DFT results

formula & case & method & remark & strongest-binding-site segregation energy, relative to the most stable site in bulk Mo (negative if bound) [eV] \\
\hline
Sc at the Σ7 (321)[-111] symmetric tilt grain boundary in bcc Mo & 1.08 solute atoms per nm² & r2SCAN & this method missed its lab check & -0.76 \\